Calculated properties

m-HfO₂, Si(Hf)-Ti(Hf), charge +1, spin 1/2, about C1 symmetry, nucleus: O with 3 Hf at 2.07 to 2.18 Å and 1 O at 2.16 Å, 2.16 Å from the atom with the most spin
functional: HSE06
remark: a lower, rearranged state exists
site-projected net spin of p character (PAW sphere): 0.406 electrons

sapphire (Al₂O₃), N(O)-Zn(Al), charge 0, spin 1, about C1 symmetry, nucleus: O with 4 Al at 1.85 to 2.03 Å, 2.7 Å from the atom with the most spin
functional: HSE06
site-projected net spin of p character (PAW sphere): 0.034 electrons

monoclinic ZrO₂, C(O)-Hf(Zr), charge +1, spin 1/2, on the O site with 3 Zr at a mean 2.09 Å, about C1 symmetry, nucleus: O with 3 Zr at 2.13 to 2.29 Å and 1 Hf at 2.14 Å, 2.68 Å from the atom with the most spin
functional: HSE06
site-projected net spin of p character (PAW sphere): 0.008 electrons

beta-Ga2O3 (C2/m), Ca on Ga's site next to a vacancy of O, charge +2, spin 1/2, on the Ga site with 4 O at a mean 1.84 Å and the O site with 3 Ga at a mean 1.91 Å, about C1 symmetry, nucleus: O with 2 Ga at 1.90 to 2.06 Å and 1 Ca at 2.34 Å, with the most spin
functional: HSE06
site-projected net spin of p character (PAW sphere): 0.673 electrons

wurtzite AlN (P63mc), W on Al's site, charge +1, spin 1, about C3v symmetry, nucleus: N with 3 Al at 1.90 to 1.92 Å and 1 W at 1.97 Å, 1.97 Å from the atom with the most spin, mean of 3 alike
functional: HSE06
site-projected net spin of p character (PAW sphere): 0.021 electrons